DFT results

Calculations on one K atom on free-standing monolayer 1T-ZrS2 with one S vacancy in the upper face (at the transition state for passing through) with r2SCAN+rVV10 (remark: the spin state depends on the k-mesh) yield a local magnetic moment on the K atom from Hirshfeld partitioning of 0.00 μB and a spin moment of the whole cell (N↑ − N↓) of 1 μB.